First-principles data

CNH* dissociation into NH* and C* on the N/Ti-terminated TiN(100) surface
functional: r²SCAN+rVV10//rev-vdW-DF2
remark: the same calculation in rev-vdW-DF2 missed its lab check
energy barrier for the surface reaction from the adsorbed initial state: 1.51 eV

monoclinic HfO2 (P21/c, No. 14), V_O–F_O pair, charge 0, spin 1/2, on the O site with 4 Hf at a mean 2.20 Å and the O site with 3 Hf at a mean 2.08 Å, about C1 symmetry, nucleus: F with 3 Hf at 2.13 to 2.26 Å, part of the defect, 2.21 Å from the atom with the most spin
functional: HSE06
remark: in a test radical the isotropic part was over 25% off the all-electron value
a_iso(¹⁹F): 31.5 MHz
axial component b of the fluorine-19 hyperfine interaction (A∥ = a_iso + 2b): 21.9 MHz

NbPd2 (Immm, No. 71)
functional: r²SCAN + spin-orbit coupling + Boltzmann transport
remark: the same calculation in r2SCAN missed its lab check
electron mean free path λ along a at 295 K, from the ρλ product and the phonon-limited resistivity: 6.03 nm
b-axis electron mean free path at 295 K, ρλ/ρph: 7.52 nm
phonon-limited electron mean free path at 295 K along the c axis, calculated as ρλ divided by the phonon-limited resistivity: 7.39 nm
current-weighted average electronic mean free path in the a direction at 295 K: 7.51 nm
current-weighted average electronic mean free path in the b direction at 295 K: 7.98 nm
current-weighted electron mean free path along the c axis at 295 K: 8.44 nm

wurtzite-type GaN with calcium substituted on 33.3% and tantalum on 16.7% of the cation sites, 0 GPa, one Ga24Ca16Ta8N48 quasirandom supercell, lowest of the unconstrained ferroelectric switching paths found, 48 formula units
functional: HSE06 on r²SCAN+rVV10 geometries
remark: not checked against measurements
transition-state energy for polarization switching, relative to the initial polar state: 27.6 meV per formula unit

AlN (P63mc, No. 186), ordered Si-for-N substitution (1 per 8 N sites), wurtzite, charge-neutral Al8N7Si supercell, space group P3m1, uniaxial tension along [0001], other stress components relaxed
functional: RPBE
true stress at 10.6% elongation: 21.0 GPa

initially bare diamond(100), with symmetric dimers (2×1), after adsorbing 7.9 O per nm², removal of one surface atom as CO(g), 1.01 nm² cell
functional: rev-vdW-DF2//r²SCAN+rVV10
remark: not checked against measurements; a rebuilt layer, which a real surface needn't reach; an upper bound; its electronic state is in doubt; r2SCAN+rVV10's magnetism here may be an artefact
ΔE_removal at the most favorable site found, with any ligands drawn from the surface: 2.79 eV

perovskite BaTiO3 with 1 Ba substituting for Ti and 1 O vacancy per 8 formula units, most stable configuration found, fully relaxed, monoclinic Cm, pseudocubic a ≤ b ≤ c
functional: LDA
remark: not checked against measurements; an anion lies between two sites, so this means little; the cell is polar, so this may be a frozen ferroelectric's response; its symmetry isn't settled; includes local shifts around the defects
ionic polarization calculated from formal charges: 33.4 μC/cm2

the gas-phase dissociation Ta(CF3)F4 → Ta(CF3)F3 + F
functional: PBE0-D3(BJ)//ωB97X-D3(BJ)
remark: not checked against measurements
ΔE_diss(0 K): 5.81 eV